Simulation summary

According to r2SCAN, trigonal GeSi<sub>2</sub> (P-3m1) has an energy of formation of 0.0 eV/atom. At the HSEsol level, HfSnPtTe6 (P3m1) shows a computed band gap of 0.0 eV. At the r2SCAN level, UMo₄C₄ (#87) shows a volume of 12 Å³/atom. According to r²SCAN+D3(BJ), monoclinic Sb<sub>2</sub>PTe<sub>3</sub> (Cm) (-0.5% [001] uniaxial strain) has an energy relative to the unstrained cell of 0.096 meV/atom and a uniaxial stress, positive in tension of -0.203 GPa.